Y$_3$RhSi$_3$ (space group No. 12)
functional: DFT-r2SCAN
average volume per atom: 20.2 Å³ per atom